Q: What does PBE give for a 2D sheet of TlGaSeTe (remark: doubtful)?
A: The electron work function is 4.82 eV.

Q: What does LDA give for a 2D sheet of WS<sub>2</sub> (uniaxially strained by +1.5% along a shortest lattice vector)?
A: The electron work function is 5.89 eV.

Task: estimate the PBE result for a 2D sheet of Zr<sub>2</sub>SSe<sub>2</sub>Te.
Answer: electron work function 5.07 eV

Q: What does rVV10 give for a 2D sheet of CuO?
A: The electron work function is 5.14 eV.

Q: What does BLYP give for a 2D sheet of Fe<sub>2</sub>STe (uniaxial strain of +4.8% in the sheet plane, transverse to the shortest primitive vector, no Poisson relaxation) (remark: doubtful)?
A: The electron work function is 4.19 eV.

Q: What does WC+SOC give for a 2D sheet of TiSnSSe<sub>3</sub> (uniaxially strained by +3% along a shortest lattice vector)?
A: The electron work function is 5.92 eV.

Task: estimate the LDA result for a 2D sheet of Zn<sub>3</sub>GeSe<sub>4</sub> (remark: doubtful).
Answer: electron work function 5.10 eV

Task: estimate the r2SCAN result for a 2D sheet of MgGeSe<sub>3</sub> (remark: doubtful).
Answer: electron work function 6.80 eV

Q: What does r2SCAN give for a 2D sheet of Re<sub>2</sub>SSe<sub>3</sub> (remark: doubtful)?
A: The electron work function is 4.24 eV.

Task: estimate the revPBE result for a 2D sheet of In<sub>2</sub>Te<sub>3</sub> (in-plane ε<sub>xx</sub> = ε<sub>yy</sub> = +1.5%).
Answer: electron work function 5.12 eV

Task: estimate the HSE06 result for a 2D sheet of ZrWSe<sub>4</sub> (remark: doubtful: this k-mesh is coarse for a metal).
Answer: electron work function 4.96 eV

Q: What does PBEsol give for a 2D sheet of ReSeTe (remark: doubtful)?
A: The electron work function is 3.54 eV.

Task: estimate the RPBE result for a 2D sheet of NbWS<sub>4</sub>.
Answer: electron work function 5.79 eV

Task: estimate the revPBE result for a 2D form of TiGeS2Se2.
Answer: electron work function 5.86 eV

Task: estimate the WC result for a 2D sheet of Hf<sub>2</sub>Te<sub>2</sub>P (cell parameters taken from Ti<sub>2</sub>Te<sub>2</sub>P).
Answer: electron work function 4.77 eV

Task: estimate the HSE06 result for a sheet of CrTe2 (remark: doubtful: this k-mesh is coarse for a metal).
Answer: electron work function 5.94 eV

Task: estimate the PBEsol result for a 2D sheet of Ge<sub>2</sub>MoCrSe<sub>6</sub> (remark: not the ground state).
Answer: electron work function 5.08 eV

Task: estimate the PBE result for a 2D sheet of WVSe<sub>4</sub>.
Answer: electron work function 5.34 eV

Task: estimate the PBE result for a 2D sheet of Ta<sub>4</sub>TiS<sub>10</sub>.
Answer: electron work function 5.93 eV

Q: What does r2SCAN give for a 2D sheet of ZrSeTe (remark: doubtful)?
A: The electron work function is 4.92 eV.

Q: What does HSE06 give for a 2D sheet of VS<sub>2</sub> (remark: doubtful: this k-mesh is coarse for a metal)?
A: The electron work function is 5.32 eV.

Q: What does PBEsol give for a 2D sheet of CuSnO<sub>2</sub> (in-plane ε<sub>xx</sub> = ε<sub>yy</sub> = +1.5%)?
A: The electron work function is 5.35 eV.

Q: What does PBEsol give for a sheet of TiTaS2Te2?
A: The electron work function is 4.69 eV.

Q: What does r2SCAN give for a 2D sheet of FeS?
A: The electron work function is 4.90 eV.

Task: estimate the PBE+SOC result for a 2D sheet of WMoS<sub>4</sub> (+1% in-plane uniaxial strain perpendicular to the shortest lattice vector).
Answer: electron work function 5.66 eV

Task: estimate the LDA result for a 2D form of NbWTe4.
Answer: electron work function 5.23 eV

Task: estimate the optB86b-vdW result for a 2D sheet of VSnSe<sub>4</sub> (in-plane ε<sub>xx</sub> = ε<sub>yy</sub> = -0.75%).
Answer: electron work function 5.60 eV

Task: estimate the LAK result for a 2D sheet of HfMoTe<sub>4</sub>.
Answer: electron work function 5.27 eV

Task: estimate the r2SCAN result for a sheet of TaSe2.
Answer: electron work function 5.54 eV

Q: What does PW91 give for a 2D sheet of VSe<sub>2</sub>?
A: The electron work function is 4.94 eV.

Q: What does RPBE+U give for a sheet of Sr2FeO2I2?
A: The electron work function is 3.84 eV.

Q: What does PBEsol give for a sheet of ZrSnSe4?
A: The electron work function is 5.83 eV.